Calculated properties

Calculations on molybdenum substituting for tungsten complexed with hydrogen in an interstitial position (Mo(W)–H(i)) in 2H-WS2 (2H polytype, at the measured lattice, charge -1, Cs symmetry, local vibrational mode: the 2nd highest of 4, a bend or wag of H across its bond to S) with PBEsol yield a harmonic vibrational frequency of 756 cm⁻¹.

With r2SCAN + a Boltzmann size-effect model, we obtain for LuCu2 (space group Imma) (single-crystalline, (100) top surface, I ∥ [010], specularity parameter p = 0 at all surfaces) (remark: not checked against measurements; its bulk resistivity comes from a calculation that missed its lab check) a resistivity of a 5 nm wide square wire at 295 K of 37.2 uOhm cm, a resistivity of a 10 nm wide square wire at 295 K of 29.5 uOhm cm and a resistivity of a 20 nm wide square wire at 295 K of 25.3 uOhm cm.

With RPBE-D3//r2SCAN+rVV10, we obtain for Mo(CO)6 adsorbed on chlorinated monoclinic HfO2(-111), with 2.3 terminal Cl and 6.9 bridging Cl per nm² (coverage 0.76 per nm², intact) (remark: not checked against measurements) an E_ads (negative for stable adsorption) of -0.45 eV.

With PBEsol, we obtain for the band of the antisymmetric deformation of CH3 bonded to Pt (mixed with the antisymmetric deformation of CH3 bonded to two Mo and Pt; 2 modes per cell) at the reacting site after the step Pt(MeCp)Me3 → Pt(MeCp)Me2* + Me* on clean Mo(110) surface (A_cell = 1.1 nm²) (remark: not checked against measurements; other bonds also changed, which the equation doesn't show; the product may have lower forms) an I_IR per cell (E ⊥ surface) of 0.1 km/mol.

With HSE06, we obtain for carbon substituting for nitrogen (C(N)) in h-BN (spin magnetic moments of 0 and 1 μB in charge states +1 and 0, respectively) a (1+/0) charge transition level above the VBM of 0.07 eV and a (1+/0) charge transition level below the CBM of 5.47 eV.

Calculations on an In atom (bonded to 5 O at 2.04 to 2.26 Å) in amorphous In-Zn oxide (In:Zn = 2:1) (defect-free, quenched sample 5) with HSE06 on r2SCAN geometries (remark: such values missed their lab check, which had only other elements; a learned potential made the glass) yield a ¹¹⁵In NMR quadrupolar coupling parameter C_Q of 123 MHz.

With r2SCAN+rVV10//rev-vdW-DF2, we obtain for CH3C(CH2)CH3/HfN(100) with mixed Hf/N termination (remark: the same calculation in rev-vdW-DF2 missed its lab check) an adsorption energy (negative values indicate binding) of -1.37 eV and a formation energy referenced to gas-phase CH4 and H2 of 2.33 eV.

With ωB97M-V/SMD//B3LYP-D4, we obtain for transition state 2 of the aqueous-phase AlCl2(H2O)-OAl(OH)2(H2O) + H3PO4 reaction (Al–O scission, cluster model of Al2O3) (3 further explicit waters, etchant at 1 mol/L, a path on which the metal first binds the new group; at this point: Al-O breaks) a WBI of the Al–O bond to the leaving group of 0.14, an intrinsic atomic orbital partial charge on the central aluminum atom of 1.21 e and a leaving O atom charge (IAO) of -0.88 e.

Calculations on the band of the O-H stretch of OH bonded to Si (mixed with the O-H stretch of OH bonded to B and Hf; 2 modes per cell) at the reacting site after the step B-O-H* + HfCl4 → B-O-HfCl3* + HCl (earlier: BCl3 binds at O-H and loses Cl as HCl, then H2O replaces the grafted group's Cl with OH, releasing HCl (twice)) on SiO2(101) (α-cristobalite, 4.9 single silanols/nm²) (A_cell = 1.6 nm²) with PBEsol (remark: not checked against measurements; the product may have lower forms) yield an I_IR per cell (E ⊥ surface) of 18 km/mol.

Calculations on a C atom (in C5H5Mg; bonded to H, 2 C and Mg; one of 5 alike) of reacted MgCp2 (split into C5H5Mg (on Pd) and C5H5 (on Pd)) on clean Pd(111) surface (0.95 nm⁻² coverage) with PBEsol ΔSCF on r2SCAN+rVV10 geometries (remark: its lab check passed, but had no case like this; other products may be lower; a charge-transfer final state, so the main line may lie higher) yield a C 1s BE (vs. E_F, one-point calibration to experiment) of 284.06 eV.

Calculations on the reaction NH3(g) → N(surface) + 3/2 H2(g) on initially bare Si(100), with buckled dimers (p(2×2)), after adsorbing 3.4 N per nm² (1.18 nm² cell) with RPBE//r2SCAN+rVV10 (remark: r2SCAN+rVV10 missed its lab check on metals; a rebuilt layer, which a real surface needn't reach) yield a mean reaction energy between zero coverage and this coverage of -0.03 eV.

With optB88-vdW//rev-vdW-DF2, we obtain for the reaction Ni(Me-amd)2(g) + 2/5 (CH3)3CNH2(g) → Ni(s) + 16/5 CH3NHCHCH2(g) + 3/5 N2(g) (Me-amd: N,N'-dimethylacetamidinate) (remark: this method missed its lab check, putting depositions too far uphill) a reaction energy from total electronic energies of 1.10 eV, a Gibbs reaction energy at 200 °C, all gases at 1 bar each of -0.78 eV, a Gibbs reaction energy at 300 °C, all gases at 1 bar each of -1.15 eV and a Gibbs reaction energy at 400 °C, all gases at 1 bar each of -1.52 eV.

Calculations on monoclinic ZrO2, space group P21/c, with Zn on 6.25% and W on 6.25% of cation sites (fully relaxed, single Zr28Zn2W2O64 SQS) with PBEsol yield an orientationally averaged static dielectric constant, clamped cell of 22.2, a smallest principal value of ε_r^S (static) of 18.2, an intermediate principal value of the clamped static dielectric tensor of 23.4 and a largest principal static dielectric constant at fixed strain of 25.0.

With PBEsol + dilute-defect thermodynamics, we obtain for MoSi2 (space group I4/mmm) (0.2 at% Si above stoichiometry) (remark: the same calculation in r2SCAN missed its lab check on diffusion in compounds; may not be converged with the cell's size) a Q_eff(V_Si, ⟂ c, 300 °C) = E_f + E_m of 4.13 eV, an effective activation energy for diffusion in the basal plane via the Mo antisite-vacancy pair at 300 °C (formation + migration) of 11.46 eV and an effective activation energy for Si interstitial-mediated diffusion in the basal plane at 300 °C (formation + migration) of 4.34 eV.

Calculations on calcium substituting for gallium complexed with phosphorus substituting for nitrogen (Ca(Ga)–P(N)) in α-GaN (charge +1, atom: P with 1 N at 1.82 Å, 3 Ga at 2.16 to 2.28 Å and 1 Ca at 2.64 Å, part of the defect) with r²SCAN yield a QTAIM atomic charge of P in the ground state of -0.24 e.

Calculations on an In atom (neighbours O at 2.05, 2.13, 2.15, 2.20, 2.30 and 2.34 Å; nearest metal In at 3.06 Å) in amorphous In-Zn oxide (In:Zn = 5:1) (defect-free, quenched sample 5) with r²SCAN (remark: not checked against measurements; a learned potential made the glass) yield an initial-state ΔBE(In 1s) vs. the In mean in the defect-free film of 0.01 eV.

With HISS, we obtain for a W vacancy near the interface of a-HfO2 on single-layer WSe2 (3.2 Å deep in single-layer WSe2 (interface 2), Se-coordinated site, CN = 6) (remark: one site in one model; the carrier is trapped on other atoms nearby; not converged with the cell's size; a broken-symmetry spin state; the same calculation in HSE06 missed its lab check) an energy separation from the monolayer WSe2 VBM up to the (-2/-3) transition level of 1.06 eV.

Calculations on the reaction SiH3N(CH3)2* → N(CH3)2* + SiH3* on Ni/Si-terminated NiSi(111) precovered with 3.5 N(CH3)2 per nm² (lateral cell area: 1.16 nm²) with rev-vdW-DF2 (remark: this method missed its lab check on clean surfaces' barriers; an adsorbed state may be short-lived; the barrier may be far too high, as the path may not begin at the reactant's lowest pose; the layer rearranges into a higher form than its reference, and a lower one may exist; getting through the layer probably has a higher barrier) yield a reaction barrier measured from the adsorbed reactant of 0.75 eV.

Calculations on Ir on Al's site in Al4Sb3As (space group P-43m) (an ordered alloy) with G0W0@r2SCAN + r2SCAN+rVV10 relaxation energies (remark: spin-orbit coupling matters here, and is left out; less sure for a partly filled d or f shell; a charge may not be stable; a lower state may be missing; not converged with the cell's size; not checked against measurements) yield a (2+/1+) charge transition level above the VBM of 0.08 eV.

Calculations on the Si–C bond-breaking reaction of SiF3-CH2CH2SiH3 (a cluster modeling SiC or SiCO) with OH⁻ in water (3 additional explicit water molecules, 1 M etchant, associative mechanism) with ωB97M-V/SMD//B3LYP-D4 (remark: this method missed its lab check; the change with temperature is unreliable) yield a ΔG‡(80 °C, largest rise from reactants or any earlier minimum) of 144.2 kJ mol⁻¹ and a log10 of the pseudo-first-order Eyring rate constant per bond in s⁻¹ at 80 °C and 1 mol/L etchant of -8.5.

Calculations on β-Si3N4(0001) bearing 6.0 OH and 6.0 NH per nm², following the adsorption of 1.3 HCl per nm² (A = 1.50 nm² per surface cell) with r2SCAN+rVV10 (remark: a rebuilt layer, which a real surface needn't reach; the starting surface has a lower form) yield a mean QTAIM (Bader) atomic charge in the starting surface, surface N subsequently bonded to 1 added H of -2.42 e, a q_N from Bader analysis, averaged over surface N with 1 bonded added H, after modification of -2.02 e, a pre-modification average N–Si back-bond distance (bonds that remain unbroken) at surface N sites that bind 1 added H of 1.729 Å and a final mean length of surviving N–Si back bonds at surface N coordinated by 1 added H of 1.706 Å.

With PBEsol on r2SCAN geometries, we obtain for an Ir atom dissolved interstitially in amorphous LaAlO3 (charge q = 0, average of all cells) (remark: not checked against measurements; a learned potential made the glass) a migration barrier over 10 Å from the lowest-energy site of 1.74 eV.

Calculations on Ir migration by the vacancy mechanism in Ta2N (space group P-31m) (on Ta's site, paired with a vacancy of Ta) with PBEsol on r2SCAN geometries (remark: the same calculation in r2SCAN missed its lab check) yield an activation energy for diffusion with a frozen-in vacancy concentration of 2.78 eV.

Calculations on an O atom (bonded to 2 In and 2 Zn; 3.16 Å from the defect) at interstitial H (charge -1; as a hydroxyl; nearest metals Zn at 2.5 Å, Zn at 2.6 Å, Zn at 2.7 Å, Zn at 2.8 Å and Zn at 2.9 Å) in non-crystalline In-Zn oxide of metal composition In:Zn = 1:2 with HSE06 on r2SCAN geometries (remark: such values missed their lab check; a learned potential made the glass; it may ionize in a larger cell; metals trap two of the electrons, and in HSE06 such forms are almost never as stable as charge +1; includes a lasting rearrangement of the glass; the sign means little, as η is near 1) yield an oxygen-17 quadrupolar coupling C_Q of -3.29 MHz.

Calculations on Si3Ge in the P-4m2 structure with 1.04% substitution of Si by As (3.8×10²⁰ cm⁻³) (ordered alloy, periodic neutral dopants, site beside 2 Si and 2 Ge, undoped r2SCAN lattice, site symmetry mm2, no SOC) with TASK on r2SCAN geometries (remark: not checked against measurements; another form is close in energy, and other methods may prefer it) yield a doping-induced valence band edge shift (aligned at the host cores) of -0.027 eV, an unfolded weight at the valence band edge E_v of 99 %, an As-projected weight of the valence-band edge of 0.7 %, a doping-induced conduction band edge shift (aligned at the host cores) of -0.043 eV, an unfolded weight at the conduction band edge E_c of 99 % and a CBM weight on As of 1.2 %.

With r2SCAN+rVV10, we obtain for wurtzite Al0.75Sc0.25N with O on 6.25% of the anion sites and compensating vacancies on 2.08% of the cation sites ((0001) film at +3% biaxial strain, one quasi-random Al35Sc12N45O3 cell) a u_avg (wurtzite internal parameter) of 0.4077.

Calculations on a Ga atom (bonded to 4 O; 3.86 Å from the defect) at an O vacancy with one H 3.4 Å away (charge -1; as H on metal; the missing O was bonded to 2 In, 1 Ga and 1 Zn; the metals nearest to the vacant site are In at 1.5 Å, In at 1.8 Å, In at 2.6 Å, In at 2.8 Å and Ga at 3.4 Å) in amorphous phase of In-Ga-Zn-O with 2:3:1 cation stoichiometry with r²SCAN (remark: not checked against measurements; a learned potential made the glass; metals trap two of the electrons, and in HSE06 such forms are almost never as stable as charge +1; without the cell's charged background, about 0.2 eV higher per unit of positive charge; with the core hole its sign may differ) yield an initial-state ΔBE(Ga 1s) vs. the Ga mean in the defect-free film of -0.17 eV and a Ga 1s BE shift (initial state only, same atom, defective minus pristine) of 0.15 eV.

With rev-vdW-DF2, we obtain for an ordered monolayer of the phosphonic acid C4H11O3P (R-PO(OH)2 → RPO3H* + H*, R = butyl, H* on a surface anion) on clean (110) facet of RuO2 (surface density 5.1 molecules per nm², 2 in each cell) (remark: r2SCAN+rVV10's magnetism here may be an artefact; not every molecule is bonded to the surface; a proton has passed between the heads, so the equation gives their average form; without spin, though the layer may be magnetic) a total number of gauche linkages in the tails of 0 per cell, a mean number of adsorbate–substrate bonds of 1 per molecule and an avg. bond length, adsorbate O to substrate Ru of 2.04 Å.

With RPBE ΔSCF on r2SCAN+rVV10 geometries, we obtain for a surface Ti atom (bonded to 8 Si, and to O and C of the adsorbate; 0.1 Å above the adsorbate-free surface's top heavy atom) beside reacted Co(CO)3(NO) (split into C3CoO3 (on Si and Ti), N (on Si and Ti) and O (on Si and Ti)) on clean (001)-oriented C54 TiSi2 surface (0.64 nm⁻² coverage) (remark: its lab check passed, but had no case like this; the thin slab distorts; the surface is metastable, as it has a lower form; its calibration, in a metal, may not carry over; other products may be lower) a Ti 2p3/2 BE (vs. E_F, one-point calibration to experiment) of 454.03 eV.

With r²SCAN, we obtain for C on O's site in a stack of amorphous HfO2 between Ru(0001) electrodes (in a-HfO2, 9.2 Å from the outermost atomic plane of the electrode at interface 1, coordinated by 3 Hf, 10.5×10¹³ cm⁻²) (remark: one site in one model; includes a wider rearrangement of the stack; a lone defect's would differ; not checked against measurements) an E^f(E_F = E_F,electrode) with atomic chemical potentials μ from graphite and molecular O2 of 7.01 eV.

With DD-r2SCAN, we obtain for Al on Si's site next to vanadium (V, which isn't a vacancy) on Si's site in 4H-SiC (space group P63mc) (in its lowest form at each charge) (remark: not checked against measurements) a lowest eigenvalue of the elastic dipole tensor in charge state -1, with the Fermi level at the VBM (positive for lattice expansion) of 9.3 eV, an elastic dipole P_mid (intermediate eigenvalue, positive for outward expansion of the crystal), charge -1, E_F = VBM of 10.5 eV and a P_max(q = -1, E_F = E_VBM), largest eigenvalue of the elastic dipole tensor (positive = expansion) of 13.5 eV.

Calculations on initially bare monoclinic WO3(001), after adsorbing 2.8 HF per nm² (1.08 nm² cell) with r2SCAN+rVV10 yield a mean QTAIM (Bader) atomic charge in the starting surface, surface W subsequently bonded to 1 added F of 3.12 e, a q_W from Bader analysis, averaged over surface W with 1 bonded added F, after modification of 3.22 e, a pre-modification average W–O back-bond distance (bonds that remain unbroken) at surface W sites that bind 1 added F of 1.903 Å and a final mean length of surviving W–O back bonds at surface W coordinated by 1 added F of 1.905 Å.